{"compound": "Sn2Ge3S2Se3", "space_group": "No. 160", "system": "at p = 1 GPa", "method": "LDA", "volume [A^3/atom]": 21.7}
{"compound": "Cs2Pt", "space_group": "No. 225", "method": "HSE06", "enthalpy of formation [eV atom⁻¹]": -0.06}
{"compound": "Ag2CS3", "space_group": "P21/m", "method": "rVV10", "volume [A^3/atom]": 20.9}
{"compound": "PtAg8", "space_group": "No. 139", "method": "HSE06", "enthalpy of formation [eV atom⁻¹]": -0.02}
{"compound": "W4Si3Ge", "space_group": "C2/m", "method": "HSE06", "computed band gap [eV]": 0.00}
{"compound": "SrRh2P2", "space_group": "P3221", "method": "r2SCAN", "remark": "without LO-TO splitting", "highest phonon wavenumber at q = 0 (without LO–TO splitting) [1/cm]": 447}
{"compound": "RbFeSe2", "space_group": "C2/c", "system": "+1.6% biaxial strain in the (010) plane, other dimensions held", "experimental value": "unstrained RbFeSe2 (C2/c): ordered moment 2.66 μB (for Fe, moment perpendicular to chain)", "method": "HSE12s", "largest local magnetic moment (spin contribution) [μ_B]": 3.894}
{"compound": "TaVSn2", "space_group": "I4mm", "system": "at 3 GPa", "method": "LDA", "volume [A^3/atom]": 19.5}
{"compound": "Li3H3I2ClBr3", "space_group": "No. 8", "method": "PBEsol", "B0 [GPa]": 11}
{"compound": "InGaAl4P2As4", "space_group": "No. 8", "system": "+2% (100) biaxial strain", "method": "HSE06", "computed smallest valence-to-conduction band gap at the same k-point [eV]": 2.106}
{"compound": "Na2CaSiSe4", "space_group": "I-42m", "method": "r2SCAN", "volume [A^3/atom]": 24.1}
{"compound": "Sr2AgAs", "space_group": "No. 166", "method": "MACE-MPA-0 (machine-learned potential)", "enthalpy of formation [eV atom⁻¹]": -0.69}